## fluorite CaF2, Ir dopant on a Ca site (IrCa)
DFT (r2SCAN) results
remark: this charge state isn't settled
d_NN(Ir–F) at q = -1: 2.05 angstrom
distance of the Ir atom from the lattice site, charge -1: 1.31 angstrom
d_NN(Ir–F) at q = -3: 2.07 angstrom
distance of the Ir atom from the lattice site, charge -3: 1.31 angstrom
d_NN(Ir–F) at q = -4: 2.52 angstrom
distance of the Ir atom from the lattice site, charge -4: 1.16 angstrom